Calculated properties

CO<sub>2</sub> on an otherwise clean Ta(110) surface, molecular adsorption, coverage 0.81 nm⁻²
functional: vdW-DF2
remark: at best metastable, as a reacted form is lower in r2SCAN+rVV10
minimum C-Ta distance between adsorbate C and surface Ta: 2.21 Å